First-principles data

According to ωB97X-D3(BJ), gaseous Se(NCO)2⁻ (doublet, anion of: bis(isocyanato)selenium) has a center–ligand internuclear distance R(Se–N) of 2.066 Å and a N–Se–N angle of 159 °.

At the ωB97X-D3(BJ) level, gaseous Se(NMe2)(OH)⁺ (doublet, cation of: (dimethylamido)(hydroxo)selenium) shows a d(Se–N) of 1.776 Å, a d(Se–O) of 1.738 Å and a ∠N–Se–O of 100 °.

At the ωB97X-D3(BJ) level, gaseous Se(NMe2)(OH) (name: (dimethylamido)(hydroxo)selenium) shows a d(Se–N) of 1.791 Å, a d(Se–O) of 1.815 Å and a ∠N–Se–O of 103 °.

At the ωB97X-D3(BJ) level, gaseous Se(NMe2)2 (name: bis(dimethylamido)selenium) shows a center–ligand internuclear distance R(Se–N) of 1.820 Å and a N–Se–N angle of 108 °.